Computed values

DFT (PBEsol) gives Pt4Ni3Ga (I4/mmm) a density of electronic states g(E) within roughly 0.2 eV on either side of the Fermi level of 1.204 states/eV per atom, a spin polarization ratio near the Fermi energy of -43.69 %, a largest atomic spin magnetic moment of 0.643 μB and an orbital moment of the most magnetic element of 0.017 μB.

DFT (PBEsol) predicts that the Ru-Rh-Co-Al compound RuRhCo2Al4 (I4/mmm) (under biaxial strain of +1.5% in the (001) plane, other dimensions fixed) has a density of electronic states g(E) within roughly 0.2 eV on either side of the Fermi level of 0.303 states/eV per atom, an elastic strain energy of 7.987 meV/atom and an average in-plane stress (σ_xx + σ_yy)/2 (tensile > 0) of 6.691 GPa.

DFT-LDA predicts that tungsten aluminum oxide (WAlO4) (Cmmm) ([010] axis strained by +1.5%, remaining dimensions unchanged) has a density of electronic states g(E) within roughly 0.2 eV on either side of the Fermi level of 0.227 states/eV per atom.

r2SCAN meta-GGA predicts that the Ir-Ag-Cu compound Ir3AgCu4 (Cm) (+1% biaxial strain parallel to (001)) has a density of electronic states g(E) within roughly 0.2 eV on either side of the Fermi level of 1.013 states/eV per atom, an elastic strain energy of 2.268 meV/atom and an average in-plane stress (σ_xx + σ_yy)/2 (tensile > 0) of 2.618 GPa.

DFT (PBEsol) gives lanthanum nickel cadmium germanide (La2NiCd4Ge2) (I4/mmm) (in the La2NiAl4Ge2 lattice) a density of electronic states g(E) within roughly 0.2 eV on either side of the Fermi level of 0.456 states/eV per atom.

DFT (PBEsol) gives CdCu2O3 (Cmmm) a density of electronic states g(E) within roughly 0.2 eV on either side of the Fermi level of 0.314 states/eV per atom.

LAK gives S1 Sn1 Te1 (R-3m) a density of electronic states g(E) within roughly 0.2 eV on either side of the Fermi level of 0.209 states/eV per atom.

PBEsol+U gives erbium silver telluride (ErAgTe2) (P-421m) a density of electronic states g(E) within roughly 0.2 eV on either side of the Fermi level of 0.538 states/eV per atom, a spin polarization ratio near the Fermi energy of -92.99 % and a largest atomic spin magnetic moment of 2.941 μB.

WC predicts that a 2D form of Ge1 Se1 Te1 (biaxial strain ε_∥ = +0.5%) has a density of electronic states g(E) within roughly 0.2 eV on either side of the Fermi level of 0.503 states/eV per atom.

PBEsol+SOC predicts that MnIr2Al4 (R-3m) has a density of electronic states g(E) within roughly 0.2 eV on either side of the Fermi level of 0.346 states/eV per atom, a largest atomic spin magnetic moment of 2.984 μB and a magnitude of the largest atomic orbital magnetic moment of 0.051 μB.

DFT (PBEsol) gives Pt (Fm-3m) a density of electronic states g(E) within roughly 0.2 eV on either side of the Fermi level of 1.798 states/eV per atom, an average band velocity magnitude at E_F of 4.258 10⁵ m/s, a modulus of rigidity (Hill average) of 65.34 GPa, an E_Hill of 182.1 GPa, a C11 of 350.9 GPa and a C12 of 251.4 GPa. Experiment gives it a shear modulus of 61 GPa (fcc), a Young's modulus of 173 GPa (293 K, 99.9% Pt), a C11 of 346.7 GPa (single crystal, 300 K) and a C12 of 251 GPa (cubic, single crystal, 298 K).

SOGGA predicts that the Ta-Zn-Cd-In compound TaZnCd2In3 (C2/m) has a density of electronic states g(E) within roughly 0.2 eV on either side of the Fermi level of 0.265 states/eV per atom.

r2SCAN meta-GGA gives the Ti-Ru-Au compound Ti4RuAu (P4/mmm) (+1.2% uniaxial deformation along [001]) a density of electronic states g(E) within roughly 0.2 eV on either side of the Fermi level of 0.535 states/eV per atom and a uniaxial stress σ (positive in tension) of 1.500 GPa.

r2SCAN meta-GGA predicts that B11 TiAu (+3% biaxial strain parallel to (110)) has a density of electronic states g(E) within roughly 0.2 eV on either side of the Fermi level of 0.520 states/eV per atom, an average band velocity magnitude at E_F of 4.187 10⁵ m/s, an elastic strain energy of 25.34 meV/atom and an average in-plane stress (σ_xx + σ_yy)/2 (tensile > 0) of 7.680 GPa.

LDA (VWN) gives the Li-Ga compound Li8Ga (I4/mmm) (remark: doubtful) a density of electronic states g(E) within roughly 0.2 eV on either side of the Fermi level of 0.403 states/eV per atom.

DFT (PBEsol) predicts that ruthenium boride (RuB) (P-6m2) (+0.8% uniaxial deformation along [11-20]) has a density of electronic states g(E) within roughly 0.2 eV on either side of the Fermi level of 0.276 states/eV per atom, an average band velocity magnitude at E_F of 6.607 10⁵ m/s, an elastic strain energy of 0.917 meV/atom and a uniaxial stress σ (positive in tension) of 3.721 GPa.